Simulation summary

## amorphous Al2O3 with 7.2 F per nm², top Al atom (originally bonded to 2 O and 2 F) carrying 1 Br (the surface has 1 F fewer), 1.11 nm² cell
r2SCAN+rVV10 results
remark: one patch of a glass that a learned potential made; the surface is metastable, as it has a lower form
Bader net atomic charge (NAC) of Al: 2.54 e
distance the Al atom is displaced outwards: 0.03 Å
shortest aluminum–surface bond length: 1.75 Å
no. of Al-surface bonds left: 3